First-principles data

PBEsol run on lead selenide, (110)-oriented film, t ≈ 9 Å, outermost Pb atoms replaced with Mg finished: average nearest-neighbor distance = 2.684 Å, geometric thickness (center to center of the outermost atoms) = 6.417 Å, nearest-neighbor distance between a substituted site and the rest of the film = 2.519 Å
PBEsol run on SnZrHfS6, atomically thin sheet finished: average nearest-neighbor distance = 2.514 Å, geometric thickness (center to center of the outermost atoms) = 3.157 Å, a = 3.617 Å, lattice parameter b = 18.96 Å, avg. distance from S to its 3 NNs = 2.556 Å
PBE run on cubic Ru2NbTi in Fm-3m, No. 225, (110) surface plane, thickness t = 4.4 Å finished: average nearest-neighbor distance = 2.557 Å, extent of the slab's atomic coordinates along the surface normal = 2.179 Å, minimum atomic pair distance r_min = 2.556 Å
PBE run on trigonal GeSi3C3Sn in P3m1, No. 156, (11-20) surface plane, thickness t = 5.1 Å finished: average nearest-neighbor distance = 1.919 Å, extent of the slab's atomic coordinates along the surface normal = 4.803 Å, minimum atomic pair distance r_min = 1.598 Å